First-principles data

Formula, Case, Functional, Remark, Log10 of the uptake rate on bare Si over that on dried SiO2 (400 °C)
"bare Si(100), with buckled dimers (p(2×2)) versus dried amorphous SiO2, with strained, exposed Si and 1.4 free OH per nm²", "initial uptake of B2H6 with no inhibitor, precursor partial pressure 10 Pa", transition-state theory on r2SCAN+rVV10 (no better than guessing on published processes), "this method missed its lab check on sticking probabilities; first steps on ideal surfaces, not a film's selectivity; one patch of a glass that a learned potential made; the slab has a lower form; this approach missed its lab check on selectivity; uptake on bare Si may be too low", 3.9